First-principles data

SevenNet-0 (machine-learned potential) gives the V_Pd^0 defect (site 5 of 5) in TiPd14Sn intermetallic (P4/mmm) (vs. pure elements, 32 atoms/cell) an energy of formation of 1.1 eV. TASK gives gold tin antimonide (AuSnSb) (F-43m) (remark: doubtful) an electronic DOS in a window of about ±0.4 eV centered on the Fermi energy of 0.419 states/eV per atom. DFT-r2SCAN predicts that a (10-10)-oriented dilithium hexafluorozirconate surface (P-31m) (12.9 Å thick film) has an electron affinity of 1.8 eV. AM05 predicts that Nb2Cu3Si (P63/mmc) has an electronic DOS in a window of about ±0.4 eV centered on the Fermi energy of 0.986 states/eV per atom. DFT-r2SCAN gives Hf3SnO8 (P2) a cell parameter a of 4.883 Å, a b of 5.728 Å and a unit-cell parameter c of 5.217 Å. r2SCAN-L predicts that the Ir_Ru^0 defect in Mo5RuIrAl intermetallic (Pmm2) (32-atom supercell) has an electronic DOS in a window of about ±0.4 eV centered on the Fermi energy of 0.635 states/eV per atom. DFT-HSE06 predicts that MgIrCoAl (F-43m) has an electronic DOS in a window of about ±0.4 eV centered on the Fermi energy of 0.255 states/eV per atom. DFT-PBEsol gives the As_Mo defect in wolframite-type magnesium molybdate (1 out of 4) a total spin moment per cell of 1 μB and a highest spin moment of any atom of 0.281 μB. vdW-DF-cx predicts that the Sr_Ca defect in AgCaAsO4 (I-4) (1 out of 4) has a calculated largest Eg near the Fermi energy of 1.690 eV and a calculated energy gap between occupied and unoccupied states of 1.690 eV. HSE12s predicts that the N_i^0 defect in MgZr9In2 intermetallic (P4/mmm) (24-atom supercell) has an electronic DOS in a window of about ±0.4 eV centered on the Fermi energy of 0.738 states/eV per atom. DFT-r2SCAN predicts that the O_S defect in palladium indium sulfide (Pd3In2S2) (R-3m) (1 out of 8) has an electronic DOS in a window of about ±0.4 eV centered on the Fermi energy of 0.409 states/eV per atom. r2SCAN+SOC predicts that the V_In^0 defect (site 4 of 5) in Ga2In5As2Sb5 (R3m) (vs. pure elements, 42 atoms/cell) (remark: doubtful: it includes the strain energy of another functional's geometry) has an energy of formation of 2.4 eV. DFT-r2SCAN predicts that a (110)-oriented Sc3CP surface (Cmcm) (10.0 Å thick film) has an electronic DOS in a window of about ±0.2 eV centered on the Fermi energy of 0.788 states/eV per atom. PBEsol+DMFT predicts that the Sb_As defect (site 3 of 3) in yttrium cobalt nickel arsenide (Y2CoNi3As4) (C222) (1 out of 12) has a largest screened d-shell local moment in the paramagnetic phase of 0.602 μB and a largest unscreened (instantaneous) d-shell local moment of 1.481 μB. DFT-r2SCAN gives the (11-20) surface of manganese palladium sulfide (MnPdS2) (R-3m) (4.7 Å thick film) an electronic DOS in a window of about ±0.2 eV centered on the Fermi energy of 0.467 states/eV per atom, a spin polarization P close to the Fermi level of 14.08 % and a highest spin moment of any atom of 4.021 μB. DFT-HSE06 gives the (10-10) surface of MgYAl (P63/mmc) (8.7 Å film) a calculated bandgap energy of 0.0 eV. PET-OMat-S (machine-learned potential) predicts that scandium indium aluminum nitride (Sc2InAlN4) (P4mm) has a formation energy from the elements of -1.1 eV/atom. DFT-HSE06 predicts that the (001) surface of Fe3Co2 (I4/mmm) (21.1 Å film) has an electronic DOS in a window of about ±0.2 eV centered on the Fermi energy of 0.289 states/eV per atom, a spin polarization P close to the Fermi level of -18.79 % and a highest spin moment of any atom of 3.418 μB. optPBE-vdW predicts that SrPd2Al (R-3m) has an electronic DOS in a window of about ±0.2 eV centered on the Fermi energy of 0.458 states/eV per atom and an average Fermi velocity of 6.347 10⁵ m/s. DFT-r2SCAN predicts that the Al_Fe defect in MnFe2Pt intermetallic (I4/mmm) (1 out of 18) (remark: not the ground state) has an electronic DOS in a window of about ±0.4 eV centered on the Fermi energy of 0.674 states/eV per atom, a spin polarization P close to the Fermi level of -47.43 %, a total spin moment per cell of 86.26 μB and a highest spin moment of any atom of 3.753 μB. LDA (VWN) predicts that the N_B defect in magnesium rhodium boride (Mg2Rh5B4) (Fmmm) (x_N = 25%) has an electronic DOS in a window of about ±0.4 eV centered on the Fermi energy of 0.352 states/eV per atom. vdW-DF2 gives Li substituting for Zn in CsRb3Zn2Sn2 (Pm) (1 in 8) (remark: doubtful: the moment doesn't fit the electron count, so bands are partly filled on this k-mesh) a calculated largest Eg near the Fermi energy of 0.332 eV and a calculated energy gap between occupied and unoccupied states of 0.000 eV. PET-OMAD-S (machine-learned potential) gives the (010) surface of Nb4W3 intermetallic (Cm) (6.4 Å thick film) a γ_surf of 3.2 J m-2. DFT-PBEsol gives TaSi2C3 (Cmc21) a B0 of 217 GPa. DFT-HSE06 gives K2NaCrH6 (Fm-3m) (remark: doubtful: the run may have ended in a false, metastable or unconverged electronic or spin state) a calculated bandgap energy of 4.5 eV. DFT-r2SCAN gives the (110) surface of TiRu3RhAl3 intermetallic (P4mm) (8.5 Å thick film) a calculated bandgap energy of 0.0 eV. DFT-r2SCAN predicts that Al2AgCuSTe3 (P1) has a shear sound speed (polycrystalline) of 2.153 km/s and a Debye temperature from elastic constants of 241.1 K. BEEF-vdW predicts that the (110) surface of Sc5MnCu4 intermetallic (P4/mmm) (9.0 Å thick film) has a calculated bandgap energy of 0.0 eV. DFT-HSE06 predicts that gadolinium yttrium scandium oxide (GdYSc2O6) (Pmn2_1) has a hole effective mass (harmonic mean over directions) of 0.974 m₀, a highest spin moment of any atom of 6.928 μB and a ΔE_mix vs. Pnma GdScO3 and Pnma YScO3 of 0.551 meV atom⁻¹. PET-OMat-S (machine-learned potential) predicts that Ti6CrIr5 (Cmmm) has a B0 of 210 GPa. DFT-PBEsol gives protactinium diphosphide (P4/nmm) an electronic DOS in a window of about ±0.4 eV centered on the Fermi energy of 0.697 states/eV per atom. DFT-r2SCAN gives the V_Ge^0 defect (site 11 of 14) in tin germanide (SnGe7) (Pm) (32-atom supercell) an average outward relaxation of the first-neighbor shell around the defect of -0.476 Å and a largest displacement of a host atom of 1.807 Å.